Computed values

monoclinic Nb-W-Mo compound Nb$_{2}$WMo$_{8}$ [No. 12] by r2SCAN → reflectivity for light of wavelength 450 nm 59 %, reflectivity for light of wavelength 550 nm 59 %, reflectivity for light of wavelength 633 nm 61 %, reflectivity for light of wavelength 650 nm 61 %
A15 Nb$_{3}$Au by r2SCAN → reflectivity for light of wavelength 450 nm 64 %, reflectivity for light of wavelength 550 nm 64 %, reflectivity for light of wavelength 633 nm 65 %, reflectivity for light of wavelength 650 nm 65 %
cubic Ga$_{4}$As$_{3}$N [No. 215] by r2SCAN → reflectivity for light of wavelength 450 nm 34 %, reflectivity for light of wavelength 550 nm 29 %, reflectivity for light of wavelength 633 nm 28 %, reflectivity for light of wavelength 650 nm 28 %
Nb4Zn [Fmmm] by r2SCAN → reflectivity for light of wavelength 450 nm 53 %, reflectivity for light of wavelength 550 nm 59 %, reflectivity for light of wavelength 633 nm 63 %, reflectivity for light of wavelength 650 nm 63 %
tetragonal Pt-Al-Sn compound Pt$_{7}$AlSn$_{2}$ [No. 139] by r2SCAN → reflectivity for light of wavelength 450 nm 58 %, reflectivity for light of wavelength 550 nm 58 %, reflectivity for light of wavelength 633 nm 60 %, reflectivity for light of wavelength 650 nm 60 %
rhombohedral Mg-Au-Zn-Ga compound MgAu$_{4}$Zn$_{2}$Ga [No. 166] by r2SCAN → reflectivity for light of wavelength 450 nm 80 %, reflectivity for light of wavelength 550 nm 75 %, reflectivity for light of wavelength 633 nm 75 %, reflectivity for light of wavelength 650 nm 76 %
rhombohedral Sr-Ca-Pd-Pt compound SrCa$_{2}$Pd$_{8}$Pt [No. 166] by r2SCAN → reflectivity for light of wavelength 450 nm 53 %, reflectivity for light of wavelength 550 nm 60 %, reflectivity for light of wavelength 633 nm 62 %, reflectivity for light of wavelength 650 nm 62 %
monoclinic In-Ga-Sn compound In$_{2}$Ga$_{2}$Sn [No. 12] by r2SCAN → reflectivity for light of wavelength 450 nm 85 %, reflectivity for light of wavelength 550 nm 87 %, reflectivity for light of wavelength 633 nm 87 %, reflectivity for light of wavelength 650 nm 86 %
cubic Ti-Ni-Ru-Ga compound TiNiRuGa [No. 216] by r2SCAN → reflectivity for light of wavelength 450 nm 53 %, reflectivity for light of wavelength 550 nm 50 %, reflectivity for light of wavelength 633 nm 49 %, reflectivity for light of wavelength 650 nm 50 %
tetragonal CaIr$_{2}$GaP (calcium iridium gallium phosphide) [No. 129] by r2SCAN → reflectivity for light of wavelength 450 nm 49 %, reflectivity for light of wavelength 550 nm 46 %, reflectivity for light of wavelength 633 nm 51 %, reflectivity for light of wavelength 650 nm 52 %
orthorhombic BaTeSe$_{2}$ [No. 21] by r2SCAN+rVV10 → reflectivity for light of wavelength 450 nm 32 %, reflectivity for light of wavelength 550 nm 34 %, reflectivity for light of wavelength 633 nm 36 %, reflectivity for light of wavelength 650 nm 37 %
rhombohedral CaIn(BO$_{3}$)$_{2}$ [No. 148] by r2SCAN → reflectivity for light of wavelength 450 nm 5 %, reflectivity for light of wavelength 550 nm 6 %, reflectivity for light of wavelength 633 nm 7 %, reflectivity for light of wavelength 650 nm 7 %